Calculations on YGe2TaO8 (I-4m2, #119) with MACE-MPA-0 (machine-learned potential) yield an atomic volume of 12 Å³ per atom.